*RuI2 → *RuI + *I over Ru(0001); harmonic transition-state theory on rev-vdW-DF2 (remark: this method missed its lab check on barriers; a pose with a barely broken bond is lower); base-10 logarithm of the per-site reverse rate constant in s⁻¹ at 300 °C and unit coverages 11.6
Rh(C2H4)2(acac)(a) → Rh(C2H4)2(a) + acac(a) on rhodium(211), acac: acetylacetonate; harmonic transition-state theory on r2SCAN+rVV10//rev-vdW-DF2 (remark: the same calculation in rev-vdW-DF2 missed its lab check on barriers; a pose with a barely broken bond is lower; the slab's lower magnetic state isn't used); base-10 logarithm of the per-site reverse rate constant in s⁻¹ at 300 °C and unit coverages -5.0
scission of surface-bound COH into surface-bound OH and a carbon adatom on the Co/Si termination of CoSi(100); harmonic transition-state theory on r2SCAN+rVV10//rev-vdW-DF2 (remark: the same calculation in rev-vdW-DF2 missed its lab check on barriers; the surface itself rearranges; the energy of spin polarization is rev-vdW-DF2's; the slab's lower magnetic state isn't used); base-10 logarithm of the per-site reverse rate constant in s⁻¹ at 300 °C and unit coverages -0.4
on Mo(110), the step Mo((CH3)3CN)(a) → Mo(a) + (CH3)3CN(a); harmonic transition-state theory on RPBE//rev-vdW-DF2 (remark: the saddle has no imaginary mode on a rigid slab; the barrier may be far too high, as the path may not begin at the reactant's lowest pose); base-10 logarithm of the per-site reverse rate constant in s⁻¹ at 300 °C and unit coverages 4.8
Si3H8* dissociation to SiH3SiH2* + SiH3* on Si-terminated WSi2(112) (tetragonal phase); harmonic transition-state theory on RPBE//rev-vdW-DF2; base-10 logarithm of the per-site reverse rate constant in s⁻¹ at 300 °C and unit coverages -6.7; log10 of the reactive sticking probability at 300 °C -13.5
the reaction SiCl3N(CH3)2* → SiCl2N(CH3)2* + Cl* on Si-terminated C54-TiSi2(111); harmonic transition-state theory on RPBE//rev-vdW-DF2; base-10 logarithm of the per-site reverse rate constant in s⁻¹ at 300 °C and unit coverages 0.4; log10 of the reactive sticking probability at 300 °C -17.3
the reaction SiCl3OC(CH3)(CHC(CH3)(O))* → SiCl2OC(CH3)(CHC(CH3)(O))* + Cl* on Si-terminated PtSi(011) (axes b < a < c); harmonic transition-state theory on rev-vdW-DF2 (remark: this method missed its lab check on barriers); base-10 logarithm of the per-site reverse rate constant in s⁻¹ at 300 °C and unit coverages -6.2; log10 of the reactive sticking probability at 300 °C 0.0
breakup of surface-bound N2 into 2 adsorbed N on NbSi2(10-12) terminated by Si; harmonic transition-state theory on r2SCAN+rVV10//rev-vdW-DF2 (remark: the same calculation in rev-vdW-DF2 missed its lab check on barriers; the surface itself rearranges); base-10 logarithm of the per-site reverse rate constant in s⁻¹ at 300 °C and unit coverages -11.2